ScZrF6 in Fm-3m, cubic by WC → density of states within about 0.4 eV of the Fermi energy 0.578 states/eV per atom
Y6Bi5Te in C2/m by HSE06 hybrid DFT → density of states within about 0.4 eV of the Fermi energy 0.188 states/eV per atom
LaNiGa3 in I4mm, tetragonal, barium incorporated on the lanthanum sublattice (Ba_La), sublattice concentration 1/5 by r2SCAN+SOC → density of states within about 0.4 eV of the Fermi energy 0.489 states/eV per atom
KCuF3 in Pm-3m, Al substituting for Cu, 1 in 7 by DFT (PBEsol) → density of states within about 0.4 eV of the Fermi energy 0.291 states/eV per atom
Ga2Al4N3As3 in P3m1, trigonal, neutral nitrogen vacancy (V_N) (next to 4 Al), 36-atom simulation cell by optB88-vdW → density of states within about 0.4 eV of the Fermi energy 0.166 states/eV per atom
La2Zn4GaAl3 in C222, Hf substituting for La, 1 in 6 by r2SCAN meta-GGA → density of states within about 0.4 eV of the Fermi energy 0.268 states/eV per atom
Mg9Si5 in P63/m, hexagonal by BEEF-vdW → density of states within about 0.4 eV of the Fermi energy 0.111 states/eV per atom
GdCoC in P42/mmc, tetragonal by HSE06 hybrid DFT → density of states within about 0.4 eV of the Fermi energy 0.321 states/eV per atom, spin polarization around the Fermi energy -37.22 %, maximum spin magnetic moment on a single atom 6.972 μ_B
MgZnGa in P-6m2, hexagonal by HSE06 hybrid DFT → density of states within about 0.4 eV of the Fermi energy 0.249 states/eV per atom
Mn8Si in I4/mmm, tetragonal by vdW-DF2 → density of states within about 0.4 eV of the Fermi energy 1.452 states/eV per atom
Ta3NbCo12 in Cmmm by DFT-LDA → density of states within about 0.4 eV of the Fermi energy 1.126 states/eV per atom
Au3Zn2Cu6 in C2/m, monoclinic by DFT (PBEsol) → density of states within about 0.4 eV of the Fermi energy 0.278 states/eV per atom, mixing enthalpy with respect to C2/m Au3Cu8 and C2/m Au3Zn8 -40.46 meV/atom
Fe9O10 in P-1, triclinic, neutral oxygen vacancy (V_O) (site 3 of 5), 38-atom simulation cell by r2SCAN+rVV10 (remark: not the ground state) → density of states within about 0.4 eV of the Fermi energy 0.348 states/eV per atom, spin polarization around the Fermi energy -98.60 %, total spin moment per cell 74 μ_B, maximum spin magnetic moment on a single atom 3.788 μ_B
Fe15Pd in Pm-3m, cubic by N12 → density of states within about 0.4 eV of the Fermi energy 0.960 states/eV per atom, spin polarization around the Fermi energy -6.27 %, maximum spin magnetic moment on a single atom 2.518 μ_B
Sr2Ca2MgIn3 in R3m, rhombohedral by r2SCAN+SOC → density of states within about 0.4 eV of the Fermi energy 0.514 states/eV per atom
TaRhCu4 in F-43m by rev-vdW-DF2 → density of states within about 0.4 eV of the Fermi energy 0.388 states/eV per atom